Calculated properties

A complex of substitutional Ca on the Ga site and interstitial Be in wurtzite gallium(III) nitride (P6₃mc) (charge +1, C1 but nearly Cs symmetry, local vibrational mode: the 3rd highest of 9 found about its light atoms, mostly of atoms other than the defect's Be) was studied in DFT (r2SCAN) (remark: further local modes may be missing; may lie within the host's longitudinal optical band), where its mode kinetic energy fraction on N at 1.67 Å from the defect's Be equals 0.21, its mode kinetic energy fraction on N at 1.68 Å from the defect's Be equals 0.19, its mode kinetic energy fraction on N at 1.59 Å from the defect's Be equals 0.14, its mode KE fraction on one nearby N equals 0.07 and its mode kinetic energy fraction on the defect Be equals 0.02.